At the rev-vdW-DF2 level, the reaction AlH2(hfac)* → AlH2* + hfac* on Al/Cu-terminated θ-CuAl2(101) (hfac: hexafluoroacetylacetonate) (remark: the saddle has no imaginary mode on a rigid slab; the surface itself rearranges; the barrier may be too low, as DFT didn't follow the whole path; DFT didn't follow the whole path) shows a Al-O distance in the transition state (breaking bond) of 2.86 Å, a net Bader charge on the adsorbate in the transition state of -1.67 e and a zero-point correction to the forward barrier of -0.05 eV.